Simulation summary

Ir-Ag-Cu-In compound IrAgCuIn (Pmmm, #47) by vdW-DF-cx => average DOS within approximately ±0.2 eV of the Fermi level 0.275 states/eV per atom, average Fermi velocity 6.789 10⁵ m/s
PdHf2 (Fm-3m) by r²SCAN => average DOS within approximately ±0.2 eV of the Fermi level 1.343 states/eV per atom, average Fermi velocity 2.927 10⁵ m/s
ZrPdTe2S2 (P2/m, #10), cell parameters taken from PtPdTe2S2 by AM05 => average DOS within approximately ±0.2 eV of the Fermi level 0.291 states/eV per atom
vanadium disilicide (VSi2) (I4/mmm, #139) by LDA => average DOS within approximately ±0.2 eV of the Fermi level 0.400 states/eV per atom, average Fermi velocity 5.041 10⁵ m/s